Calculated properties

Task: estimate the r2SCAN result for Ba2Nd2Cu2Ti2O11 [P4/mmm, #123].
Answer: AFM transition temperature TN with 4f local moments omitted 208 K, MFA critical temperature neglecting the 4f magnetic moments 365 K, θCW without 4f moments -313 K, magnon bandwidth 427 meV, speed of the fastest magnons 130 km s⁻¹ and slowest magnon speed 1.4 km s⁻¹

Q: What does r2SCAN give for Sc2InN [P63/mmc, #194]?
A: The maximum ρλ over the transport axes is 53.7 ×10⁻¹⁶ Ω m².